MoC (space group P-6m2), dissolved Cd, rich limits set by the pure elements or spontaneous vacancies, ignoring other compounds by r²SCAN (remark: not checked against measurements) -> equilibrium activation energy of diffusion as an interstitial, from its most stable site (Mo-rich) 8.67 eV, equilibrium activation energy of diffusion as an interstitial, from its most stable site (C-rich) 9.10 eV
WN (space group Pm-3m), dissolved Ge, rich limits set by the pure elements or spontaneous vacancies, ignoring other compounds by optB86b-vdW on r²SCAN geometries (remark: not checked against measurements) -> equilibrium activation energy of diffusion as an interstitial, from its most stable site (W-rich) 4.82 eV, equilibrium activation energy of diffusion as an interstitial, from its most stable site (N-rich) 4.82 eV